Computed values

β-Ga2O3 [No. 12], C-S pair (C_{O}–S_{O}), +1 charge state, spin-1/2, at O sites with 3 and 3 Ga neighbors at average distances of 1.91 and 1.91 Å respectively, near-C1 symmetry; PBEsol on HSE06 geometries (remark: this charge is never the stable one); total net spin on carbon atoms: 0.57 electrons; total net spin on gallium atoms: 0.10 electrons; total net spin on oxygen atoms: 0.19 electrons; total net spin on sulfur atoms: 0.14 electrons
wurtzite-type ZnS with calcium substituted on 33.3% of the cation sites, no applied stress, one SQS realization with cell contents Zn32Ca16S48, uniformly poled (one domain); r2SCAN+rVV10 (remark: not checked against measurements); piezoelectric constant e33: 0.98 C m⁻²; piezoelectric constant e31: -0.23 C m⁻²; piezoelectric constant e15: -0.31 C m⁻²; substrate-clamped piezoelectric coefficient (e31,f): -0.47 C m⁻²
CF/Rh(100) adsorption system; rev-vdW-DF2; q_Bader(ads): -0.43 e; work function shift on adsorption at 1 adsorbate per 1.16 nm²: 0.14 eV; highest harmonic wavenumber of the adsorbate: 977 1/cm
monoclinic HfO2 (-111) surface after fluorination (18.3 × 10¹⁴ F atoms/cm²), W atom (bonded to 6 F) of intact adsorbed WF6, adsorption density 0.76 nm⁻²; r2SCAN on r2SCAN+rVV10 geometries (remark: the surface is metastable, as it has a lower form; a bond of the surface opens; less sure, as electrons probably drifted into a level that the hole pulls down); Bader charge on W in the core-hole state, including the charge of the hole: 3.31 e; gain in QTAIM electron population of the adsorbate due to the core hole (exaggerates the charge transfer): 0.17
a 2-atom Ni cluster on monolayer 1T-PtSe2, unreacted with the surface; PBEsol (remark: the same calculation in r2SCAN+rVV10 missed its lab check; rests on an intact structure that is metastable against reacting with the surface); E_upright/heaped − E_flat: 0.91 eV
ZnInGaO4 [No. 160], Si at an interstitial site (Si_{i}), modeled as ordered, charge state q = +4; r2SCAN + T-matrix (remark: not checked against measurements; the defect's scattering is probably a little low; a charged defect's resonance can depend on the cell's size; the real, disordered material conducts heat much less well; rough, as an atom is too loosely held to be harmonic; its structure depends on the supercell's size); lowest frequency of resonant phonon scattering, identified from phase shifts, sharp or broad: 0.80 THz
interstitial C at the coincidence interface of Si-terminated CoSi2(111) with N-terminated wurtzite AlN(000-1), areal solute density 1/1.10 nm⁻², commensurate 9:13 surface cells, θ = 13.9°, ε(AlN) = 0.7%, 0.7%; r2SCAN (remark: not checked against measurements; an idealized interface, with no sites tried inside the AlN; it's nearly two separate defects in one place; on the faces it's nearly two separate defects; the conductor would break within itself first; includes a transfer of charge that parted faces wouldn't have); free-surface segregation energy from its most stable form, which pushes one Co off its site into an interstice, in bulk CoSi2 (negative if bound) (solute on the AlN fracture surface): -3.61 eV
V_O defect in amorphous In-Ga-Zn oxide, In/Ga/Zn = 1/2/1, site-averaged (8 sites), O site coordinated by 1 In + 2 Ga; HSE06 (remark: a learned potential made the glass; not checked against measurements; the RPA puts such levels lower in energy); thermodynamic transition level ε(+2/0) measured downwards from the CBM, after any downhill hop in each charge state: -0.26 eV
bixbyite-structure In2O3(111) surface hydroxylated with 3.4 bridge-bonded OH per nm², reaction O-H* + Ga(NMe2)3 → O-Ga(NMe2)2* + HNMe2 (first ligand exchange), 1.78 nm² simulation cell; r2SCAN+rVV10 (remark: not checked against measurements; the path is probably at a poor site); overall reaction energy, from separated reactants to separated products: -2.09 eV; reaction energy ΔE, separated reactants → adsorbed products (before desorption): -1.92 eV
IrO2 [P42/mnm], dissolved V, rich limits set by the pure elements or spontaneous vacancies, ignoring other compounds; RPBE on r2SCAN geometries (remark: not checked against measurements); equilibrium E_a for interstitial diffusion from the ground-state site, Ir-rich: 4.81 eV; equilibrium E_a for interstitial diffusion from the ground-state site, O-rich: 6.64 eV
the reaction AlCl3* → AlCl2* + Cl* on Al/Rh-terminated RhAl(110) precovered with 3.0 PF3 per nm², 1.01 nm² cell; harmonic transition-state theory on RPBE//rev-vdW-DF2 (remark: the layer rearranges into a higher form than its reference, and a lower one may exist; no saddle was found on the path; may be too fast, as any rise to the separated fragments isn't counted); log10(k_f/s⁻¹) at 200 °C: 8.9; log10(k_f/s⁻¹) at 300 °C: 9.8; log10(k_f/s⁻¹) at 400 °C: 10.4; log10 of the unblocked reaction probability per gas-surface encounter at 300 °C (no blocking by the layer): -3.5
CH3CH(CH3)OH* → CH3CH(CH2)OH* + H* on Mo(110) precovered with 3.6 PF3/nm², periodic surface cell of 1.12 square nanometres; harmonic transition-state theory on rev-vdW-DF2 (remark: this method missed its lab check on clean surfaces' barriers; may be too fast, as any rise to the separated fragments isn't counted); log10(k_f/s⁻¹) at 200 °C: 7.2; log10(k_f/s⁻¹) at 300 °C: 8.1; log10(k_f/s⁻¹) at 400 °C: 8.7
zincblende ZnS [No. 216], Rh replacing Zn (Rh_{Zn}); r2SCAN with HSE06 band edges; ZPL position for hole capture by a center of charge -1: 2.39 eV; reorganization energy for hole capture by the q = -1 defect: 0.42 eV; average phonon energy for hole capture in charge state -1: 25 meV; lower limit on the Huang–Rhys factor for hole capture by a center of charge -1: 16.9; ΔE_b (classical, nonradiative hole capture, q = -1): 2.34 eV; emission bandwidth at 300 K for hole capture by a center of charge -1: 0.36 eV
the Si vacancy on Si-terminated C11b WSi2(112), top atoms shifted to the lowest form found in the cut's own cell; RPBE (remark: not checked against measurements; may depend on the cell's size; this form of the face wouldn't be stable in equilibrium; may not be converged with the cell's size); E_f^eff at 300 °C (relative to stoichiometric bulk): 0.81 eV
GaN, Ge-vacancy pair (Ge_{Ga}–V_{N}), charge +1, spin 1/2, about C3v symmetry, nucleus: N with 4 Ga at 1.94 to 1.96 Å, 4.56 Å from the atom with the most spin, mean of 6 alike; r2SCAN on HSE06 geometries; quadrupolar coupling constant C_Q for nitrogen-14: -0.06 MHz; atomic spin population (Voronoi partitioning): 0.004 electrons
sinoite (Si2N2O), C replacing N (C_{N}), total spin moment of 0 μB in the +1 charge state and 1 μB in the 0 charge state; HSE06 (remark: a lower electronic state was found; such barriers missed their lab check, and real ones can be far lower); classical barrier for hole capture at charge state 0 (configuration-coordinate diagram): 0.13 eV; Marcus hole-capture barrier, q = 0: 0.13 eV
the aqueous equilibrium [V(H2O)6]³⁺ + C2H6O7P2²⁻ ⇌ [V(C2H6O7P2)(H2O)4]⁺ + 2 H2O, ligand, in any protonation state: 1-hydroxyethane-1,1-diphosphonate; LC-ωPBE-D3(BJ)/SMD//B3LYP-D4 with no outer waters (remark: the same calculation in ωB97M-V/SMD missed its lab check; the method's mean absolute error on like measurements is 10.4 log units); log10 of the complex formation constant at 25 °C: 26.3
Ru(acac)2(CO)2 adsorbed on Ru(0001) precovered with 5.0 CH3 per nm², 1.59 nm² cell, acac: acetylacetonate; RPBE//rev-vdW-DF2 (remark: the same calculation in rev-vdW-DF2 missed its lab check on clean surfaces); energy of adsorption (negative = exothermic): 2.30 eV; ΔΔE_ads vs. clean surface (positive = weaker binding): 1.78 eV
gaseous IrH2Cl2, name: dichlorodihydridoiridium; binary-encounter-Bethe (BEB) theory on G0W0 levels//ωB97X-D3(BJ) (remark: not checked against measurements); total electron-impact ionization cross section Q_ion(70 eV): 14.1 Å²; total electron-impact ionization cross section Q_ion(100 eV): 13.6 Å²; total electron-impact ionization cross section Q_ion(200 eV): 10.6 Å²; total electron-impact ionization cross section Q_ion(500 eV): 6.18 Å²; total electron-impact ionization cross section Q_ion(1000 eV): 3.73 Å²
Ge(100)-(2×1), with one SH and one H on each dimer, and every SH on the same side of the row, band of the symmetric C-H stretch of CH3 bonded to Si (3 modes per cell) at the reacting site after the step S-H* + SiMe3(NMe2) → S-SiMe3* + HNMe2, 1.3 nm² cell; r2SCAN+rVV10 (remark: the product may have lower forms); average interatomic distance in the bonds that stretch: 1.094 angstrom; Cartesian interatomic force constant along the bond: 30.1 eV/Å²
the gas-phase oxidative addition Mo(EtCp)2 + CH3OH → MoH(CH3O)(EtCp)2; ωB97X-D3(BJ); Hirshfeld charge on Mo in the product: 0.48 e
gaseous Mn(iPr-amd)2, name: bis(N,N'-diisopropylacetamidinato)manganese; G0W0@ωB97X-D3(BJ)//ωB97X-D3(BJ) (remark: not checked against measurements); binding energy of occupied level 1, counted from the highest, with levels of like energy grouped: 7.1 eV; binding energy of occupied level 2, counted from the highest, with levels of like energy grouped: 7.2 eV; binding energy of occupied level 3, counted from the highest, with levels of like energy grouped: 7.4 eV; binding energy of occupied level 4, counted from the highest, with levels of like energy grouped: 7.9 eV; binding energy of occupied level 5, counted from the highest, with levels of like energy grouped: 8.8 eV; binding energy of occupied level 6, counted from the highest, with levels of like energy grouped: 9.2 eV
aqueous cleavage of the Sc-N bond of ScCl2(H2O)-NHSc(OH)2(H2O) (a cluster model of ScN) by H2O2 (keeping its O-O bond), alternative path (not the lowest found) with the incoming ligand adding to the metal first, 3 extra explicit waters, 1 M etchant; r2SCAN-D4/SMD//B3LYP-D4 (remark: this method missed its lab check; the metal has fewer neighbors than in many solids, so may react far more easily than its film; the metal may hold too few waters; ωB97M-V's barriers on metals are below measured ones; forms with a further bridge, which can be much lower, were left out); maximum Gibbs energy rise from the reactants or any minimum to a later transition state at 25 °C: 50.7 kJ mol⁻¹
polar orthorhombic (Pca21) ZrO2 with Sc on 6.25% of the cation sites and H on 3.12% of the anion sites, σ = 0, Zr30Sc2O62H2 SQS (one configuration), monodomain, direction 1 = longest axis, direction 3 = +P defined from the fluorite structure; HSE06 (remark: not checked against measurements); elastic constant C11: 347 GPa; elastic constant C22: 391 GPa; elastic constant C33: 391 GPa; elastic constant C23: 128 GPa; elastic constant C13: 99 GPa; elastic constant C12: 131 GPa